Calculated properties

hydroxylated α-Al₂O₃(0001) surface with 15.3 bridging OH groups per nm², surface O atom (bonded to H and 2 Al, and to W of the adsorbate; donating 2 H bonds to O; level with the adsorbate-free surface's top heavy atom) beside the adsorbed product of the step O-H* + O-WF5* → (O)2WF4* + HF (earlier: WF6 binds at O-H and loses F as HF), adsorption density 0.73 nm⁻² by r2SCAN ΔSCF on r2SCAN+rVV10 geometries (remark: its lab check passed, but had no case like this; the product may have lower forms) → E_B(O 1s) (adsorbate-free surface E_vac = 0, calibrated to one experimental line) 536.13 eV, oxygen 1s core-electron binding energy shift (ΔCEBE) from the same level in the substrate 1.89 eV, initial-state part of BE(O 1s) − BE(substrate O 1s) 1.51 eV, final-state component of the O 1s CLS (referenced to the substrate line) 0.38 eV